Computed values

1. SnHg2S3 (Immm): PBEsol density of states within about 0.2 eV of the Fermi energy 0.264 states/eV per atom